First-principles data

compound  symmetry  case  functional  result
monoclinic Cu2AgSnP7  P21/m  temperature: 600, bands: hse06, carriers: electrons, doping: 19  AMSET without the carriers' screening of phonons (r2SCAN's bands fitted to HSE06's, with spin-orbit coupling)  Seebeck coefficient calculated with AMSET at 600 K and an electron concentration of 10¹⁹ cm⁻³ -429 uV/K
monoclinic BiSbTe4  Cm  temperature: 600, bands: hse06, carriers: electrons, doping: 19  AMSET without the carriers' screening of phonons (r2SCAN's bands fitted to HSE06's, with spin-orbit coupling)  Seebeck coefficient calculated with AMSET at 600 K and an electron concentration of 10¹⁹ cm⁻³ -266 uV/K; peak n-type thermoelectric power factor S²σ at 600 K from AMSET 16.1 μW/(cm K²); peak n-type thermoelectric power factor S²σ at 600 K along the most favorable axis, from AMSET 25.8 μW/(cm K²); AMSET n-type PF_best/PF_worst at 600 K and the optimal doping for the best axis 3.0; maximum figure of merit zT under electron doping at 600 K using an assumed lattice thermal conductivity 0.59
zinc-blende BePo  F-43m  temperature: 600, bands: hse06, carriers: electrons, doping: 19  AMSET without the carriers' screening of phonons (r2SCAN's bands fitted to HSE06's, with spin-orbit coupling)  Seebeck coefficient calculated with AMSET at 600 K and an electron concentration of 10¹⁹ cm⁻³ -375 uV/K; peak n-type thermoelectric power factor S²σ at 600 K from AMSET 36.5 μW/(cm K²); peak n-type thermoelectric power factor S²σ at 600 K along the most favorable axis, from AMSET 36.5 μW/(cm K²); AMSET n-type PF_best/PF_worst at 600 K and the optimal doping for the best axis 1.0; maximum figure of merit zT under electron doping at 600 K using an assumed lattice thermal conductivity 1.19
pyrite-type CdSe2  Pa-3  -  AMSET without the carriers' screening of phonons (r2SCAN's bands fitted to HSE06's, with spin-orbit coupling)  Seebeck coefficient calculated with AMSET at 600 K and an electron concentration of 10¹⁹ cm⁻³ -459 uV/K; intrinsic electron–polar-phonon scattering rate at 600 K 192.6 per ps; Fröhlich scattering fraction for electrons in the impurity-free crystal at 600 K 90 %
PdGa2Te4  I4/m  temperature: 600, bands: hse06, carriers: electrons, doping: 19  AMSET without the carriers' screening of phonons (r2SCAN's bands fitted to HSE06's, with spin-orbit coupling)  Seebeck coefficient calculated with AMSET at 600 K and an electron concentration of 10¹⁹ cm⁻³ -202 uV/K; peak n-type thermoelectric power factor S²σ at 600 K from AMSET 16.3 μW/(cm K²); peak n-type thermoelectric power factor S²σ at 600 K along the most favorable axis, from AMSET 16.4 μW/(cm K²); AMSET n-type PF_best/PF_worst at 600 K and the optimal doping for the best axis 1.0; maximum figure of merit zT under electron doping at 600 K using an assumed lattice thermal conductivity 0.59
Rh7As5Se11  R3  temperature: 600, bands: hse06, carriers: electrons, doping: 19  AMSET without the carriers' screening of phonons (r2SCAN's bands fitted to HSE06's, with spin-orbit coupling)  Seebeck coefficient calculated with AMSET at 600 K and an electron concentration of 10¹⁹ cm⁻³ -435 uV/K; peak n-type thermoelectric power factor S²σ at 600 K from AMSET 57.5 μW/(cm K²); peak n-type thermoelectric power factor S²σ at 600 K along the most favorable axis, from AMSET 64.2 μW/(cm K²); AMSET n-type PF_best/PF_worst at 600 K and the optimal doping for the best axis 1.5; maximum figure of merit zT under electron doping at 600 K using an assumed lattice thermal conductivity 1.69
rhombohedral Cu3TaTe3Se  R3m  temperature: 600, bands: hse06, carriers: electrons, doping: 19  AMSET without the carriers' screening of phonons (r2SCAN's bands fitted to HSE06's, with spin-orbit coupling)  Seebeck coefficient calculated with AMSET at 600 K and an electron concentration of 10¹⁹ cm⁻³ -520 uV/K; peak n-type thermoelectric power factor S²σ at 600 K from AMSET 29.8 μW/(cm K²); peak n-type thermoelectric power factor S²σ at 600 K along the most favorable axis, from AMSET 30.5 μW/(cm K²); AMSET n-type PF_best/PF_worst at 600 K and the optimal doping for the best axis 1.0; maximum figure of merit zT under electron doping at 600 K using an assumed lattice thermal conductivity 1.19
rhombohedral KTl6In7S14  R-3  temperature: 600, bands: hse06, carriers: electrons, doping: 19  AMSET without the carriers' screening of phonons (r2SCAN's bands fitted to HSE06's, with spin-orbit coupling)  Seebeck coefficient calculated with AMSET at 600 K and an electron concentration of 10¹⁹ cm⁻³ -373 uV/K; peak n-type thermoelectric power factor S²σ at 600 K from AMSET 9.9 μW/(cm K²); peak n-type thermoelectric power factor S²σ at 600 K along the most favorable axis, from AMSET 12.2 μW/(cm K²); AMSET n-type PF_best/PF_worst at 600 K and the optimal doping for the best axis 1.4; maximum figure of merit zT under electron doping at 600 K using an assumed lattice thermal conductivity 0.47
orthorhombic NaAlAs4  Pnma  temperature: 600, bands: hse06, carriers: electrons, doping: 19  AMSET without the carriers' screening of phonons (r2SCAN's bands fitted to HSE06's, with spin-orbit coupling)  Seebeck coefficient calculated with AMSET at 600 K and an electron concentration of 10¹⁹ cm⁻³ -262 uV/K; peak n-type thermoelectric power factor S²σ at 600 K from AMSET 15.1 μW/(cm K²); peak n-type thermoelectric power factor S²σ at 600 K along the most favorable axis, from AMSET 31.2 μW/(cm K²); AMSET n-type PF_best/PF_worst at 600 K and the optimal doping for the best axis 26.6; maximum figure of merit zT under electron doping at 600 K using an assumed lattice thermal conductivity 0.68
tetragonal MgSb2  I4122  temperature: 600, bands: hse06, carriers: electrons, doping: 19  AMSET without the carriers' screening of phonons (r2SCAN's bands fitted to HSE06's, with spin-orbit coupling)  Seebeck coefficient calculated with AMSET at 600 K and an electron concentration of 10¹⁹ cm⁻³ -374 uV/K; peak n-type thermoelectric power factor S²σ at 600 K from AMSET 49.7 μW/(cm K²); peak n-type thermoelectric power factor S²σ at 600 K along the most favorable axis, from AMSET 60.2 μW/(cm K²); AMSET n-type PF_best/PF_worst at 600 K and the optimal doping for the best axis 2.1; maximum figure of merit zT under electron doping at 600 K using an assumed lattice thermal conductivity 1.47
tetragonal AgCu2TaTe4  P-42m  temperature: 600, bands: hse06, carriers: electrons, doping: 19  AMSET without the carriers' screening of phonons (r2SCAN's bands fitted to HSE06's, with spin-orbit coupling)  Seebeck coefficient calculated with AMSET at 600 K and an electron concentration of 10¹⁹ cm⁻³ -478 uV/K; peak n-type thermoelectric power factor S²σ at 600 K from AMSET 23.8 μW/(cm K²); peak n-type thermoelectric power factor S²σ at 600 K along the most favorable axis, from AMSET 27.8 μW/(cm K²); AMSET n-type PF_best/PF_worst at 600 K and the optimal doping for the best axis 1.7; maximum figure of merit zT under electron doping at 600 K using an assumed lattice thermal conductivity 0.91
BaMg2Bi2  Pnma  temperature: 600, bands: hse06, carriers: electrons, doping: 19  AMSET without the carriers' screening of phonons (r2SCAN's bands fitted to HSE06's, with spin-orbit coupling)  Seebeck coefficient calculated with AMSET at 600 K and an electron concentration of 10¹⁹ cm⁻³ -317 uV/K; peak n-type thermoelectric power factor S²σ at 600 K from AMSET 10.4 μW/(cm K²); peak n-type thermoelectric power factor S²σ at 600 K along the most favorable axis, from AMSET 21.9 μW/(cm K²); AMSET n-type PF_best/PF_worst at 600 K and the optimal doping for the best axis 5.2; maximum figure of merit zT under electron doping at 600 K using an assumed lattice thermal conductivity 0.45
InS  Pnnm  temperature: 600, bands: hse06, carriers: electrons, doping: 19  AMSET without the carriers' screening of phonons (r2SCAN's bands fitted to HSE06's, with spin-orbit coupling)  Seebeck coefficient calculated with AMSET at 600 K and an electron concentration of 10¹⁹ cm⁻³ -316 uV/K; peak n-type thermoelectric power factor S²σ at 600 K from AMSET 5.9 μW/(cm K²); peak n-type thermoelectric power factor S²σ at 600 K along the most favorable axis, from AMSET 7.5 μW/(cm K²); AMSET n-type PF_best/PF_worst at 600 K and the optimal doping for the best axis 1.9; maximum figure of merit zT under electron doping at 600 K using an assumed lattice thermal conductivity 0.29
monoclinic Ag2ZnSiTe4  Pc  temperature: 600, bands: hse06, carriers: electrons, doping: 19  AMSET without the carriers' screening of phonons (r2SCAN's bands fitted to HSE06's, with spin-orbit coupling)  Seebeck coefficient calculated with AMSET at 600 K and an electron concentration of 10¹⁹ cm⁻³ -210 uV/K; peak n-type thermoelectric power factor S²σ at 600 K from AMSET 6.6 μW/(cm K²); peak n-type thermoelectric power factor S²σ at 600 K along the most favorable axis, from AMSET 8.4 μW/(cm K²); AMSET n-type PF_best/PF_worst at 600 K and the optimal doping for the best axis 2.7; maximum figure of merit zT under electron doping at 600 K using an assumed lattice thermal conductivity 0.32
tetragonal CuGaGeTe4  I-4  temperature: 600, bands: hse06, carriers: electrons, doping: 19  AMSET without the carriers' screening of phonons (r2SCAN's bands fitted to HSE06's, with spin-orbit coupling)  Seebeck coefficient calculated with AMSET at 600 K and an electron concentration of 10¹⁹ cm⁻³ -336 uV/K; peak n-type thermoelectric power factor S²σ at 600 K from AMSET 19.8 μW/(cm K²); peak n-type thermoelectric power factor S²σ at 600 K along the most favorable axis, from AMSET 22.8 μW/(cm K²); AMSET n-type PF_best/PF_worst at 600 K and the optimal doping for the best axis 1.7; maximum figure of merit zT under electron doping at 600 K using an assumed lattice thermal conductivity 0.74
monoclinic MgCdSb4  C2  -  AMSET without the carriers' screening of phonons (r2SCAN's bands fitted to HSE06's, with spin-orbit coupling)  Seebeck coefficient calculated with AMSET at 600 K and an electron concentration of 10¹⁹ cm⁻³ -227 uV/K; intrinsic electron–polar-phonon scattering rate at 600 K 37.1 per ps; Fröhlich scattering fraction for electrons in the impurity-free crystal at 600 K 88 %; electrical conductivity σ calculated with AMSET for 10¹⁹ cm⁻³ electron doping at 600 K 239 S/cm